Calculated properties

BEEF-vdW gives LiNbO3-type zinc tin trioxide ((11-20) biaxial strain, ε∥ = +1.5%, ε⊥ = 0) an energy relative to the unstrained cell of 5.072 meV/atom and a mean in-plane stress, positive in tension of 4.825 GPa.

PBEsol+D3(BJ) gives InN (F-43m) (+4.5% shear strain between [110] and [001]) an energy relative to the unstrained cell of 6.999 meV/atom and a shear stress of 3.258 GPa.

rigid-ion Morse (force field) predicts that Ruddlesden-Popper Sr2SnO4 (I4/mmm) (-1% uniaxial strain along [110]) has an energy relative to the unstrained cell of 0.776 meV/atom and a uniaxial stress, positive in tension of -1.665 GPa.

PBEsol predicts that Ge3SnSe2Te2 (P4mm, #99) ([110] axis strained uniaxially by -1.6%) has an energy relative to the unstrained cell of 3.540 meV/atom and a uniaxial stress, positive in tension of -2.802 GPa.

PBEsol gives CdTiO3 (cadmium titanium oxide) (Pna21, #33) ((010) biaxial strain, ε∥ = -2.25%, ε⊥ = 0) an energy relative to the unstrained cell of 15.04 meV/atom and a mean in-plane stress, positive in tension of -10.49 GPa.

r2SCAN predicts that chalcopyrite silver aluminum disulfide (under biaxial strain of +2% in the (100) plane) has an energy relative to the unstrained cell of 3.464 meV/atom and a mean in-plane stress, positive in tension of 1.328 GPa.

Vashishta (force field) gives SiC (carborundum) (P3m1, #156) ([1-100] axis strained uniaxially by -1%) an energy relative to the unstrained cell of 1.092 meV/atom and a uniaxial stress, positive in tension of -3.371 GPa.

PET-OMat-S+D3(BJ) (machine-learned potential) predicts that Ga3NAs2 (I-4m2, #119) (under biaxial strain of +1.6% in the (001) plane) has an energy relative to the unstrained cell of 4.343 meV/atom and a mean in-plane stress, positive in tension of 2.303 GPa.

r2SCAN predicts that BaCd2P2 (P-3m1, #164) (under biaxial strain of -3% in the (11-20) plane) has an energy relative to the unstrained cell of 18.29 meV/atom and a mean in-plane stress, positive in tension of -3.876 GPa.

PBEsol gives Ag2SnS2Te (Cmc21) (+0.5% uniaxial strain along [100]) an energy relative to the unstrained cell of 0.080 meV/atom and a uniaxial stress, positive in tension of 0.209 GPa.

SevenNet-l3i5 (machine-learned potential) predicts that PuNTe (P4/nmm, #129) (under biaxial strain of +3% in the (001) plane) has an energy relative to the unstrained cell of 40.00 meV/atom and a mean in-plane stress, positive in tension of 12.31 GPa.

EAM (force field) gives Zr2PdCu (P4/mmm, #123) ([110] axis strained uniaxially by -1%) (remark: doubtful: it relaxed to a cell whose proportions differ from the given one's by over 8%) an energy relative to the unstrained cell of 0.245 meV/atom and a uniaxial stress, positive in tension of -0.618 GPa.

PBEsol gives LaIn2BiSe4 (P2/m, #10) ((010) biaxial strain, ε∥ = +2.4%, ε⊥ = 0) an energy relative to the unstrained cell of 8.879 meV/atom and a mean in-plane stress, positive in tension of 1.969 GPa.

r2SCAN+rVV10 gives BiAs2InSe2Te4 (Pm, #6) (under biaxial strain of +3% in the (001) plane) an energy relative to the unstrained cell of 10.93 meV/atom and a mean in-plane stress, positive in tension of 1.897 GPa.

r2SCAN gives α-PbO2 (Pbcn) (-0.8% uniaxial strain along [001]) an energy relative to the unstrained cell of 0.430 meV/atom and a uniaxial stress, positive in tension of -1.031 GPa.

PBEsol gives ScBiO4 (Cmmm, #65) ((010) biaxial strain, ε∥ = +1%, ε⊥ = 0) an energy relative to the unstrained cell of 3.297 meV/atom and a mean in-plane stress, positive in tension of 4.340 GPa.

PET-OMat-S (machine-learned potential) gives Cr3Au5 (Cmmm, #65) (under biaxial strain of +1.5% in the (001) plane) (remark: not the ground state) an energy relative to the unstrained cell of 3.257 meV/atom and a mean in-plane stress, positive in tension of 1.950 GPa.

rigid-ion Morse (force field) gives lakargiite (calcium zirconium oxide) (under biaxial strain of +1.6% in the (010) plane) an energy relative to the unstrained cell of 8.144 meV/atom and a mean in-plane stress, positive in tension of 6.124 GPa.

MEAM (force field) gives V3Co7 (C2/m, #12) (under biaxial strain of -1% in the (100) plane) an energy relative to the unstrained cell of 1.882 meV/atom and a mean in-plane stress, positive in tension of -2.659 GPa.

SevenNet-l3i5 (machine-learned potential) gives Sr2Ta2O7 (strontium pyrotantalate) (Cmc21, #36) ([010] axis strained uniaxially by -0.75%) an energy relative to the unstrained cell of 0.423 meV/atom and a uniaxial stress, positive in tension of -1.107 GPa.

PBEsol predicts that Pd2In3 (P-3m1, #164) (under biaxial strain of +1.2% in the (0001) plane) (remark: doubtful) has an energy relative to the unstrained cell of 3.230 meV/atom.

CHGNet 0.3.0 (machine-learned potential) predicts that SrRu2Ga5 (Immm, #71) (+3% [010]/[100] shear strain) (remark: doubtful: it relaxed to a cell whose proportions differ from the given one's by over 8%) has an energy relative to the unstrained cell of 0.504 meV/atom and a shear stress of 0.299 GPa.

PET-OMat-S (machine-learned potential) predicts that Ti4CoNi3Si4 (Pm) (-4.5% uniaxial strain along [010], other dimensions held) has an energy relative to the unstrained cell of 20.72 meV/atom and a uniaxial stress, positive in tension of -11.61 GPa.

PBEsol predicts that Rb3Cs3Cd6AsP5 (P31m, #157) ([1-100] axis strained uniaxially by -2.25%) has an energy relative to the unstrained cell of 3.697 meV/atom and a uniaxial stress, positive in tension of -1.702 GPa.